First-principles data

* Ni4Sb [Imma]: r²SCAN mean atoms-in-molecules (AIM) basin volume for Ni 11.2 Å3, mean atoms-in-molecules (AIM) basin volume for Sb 16.7 Å3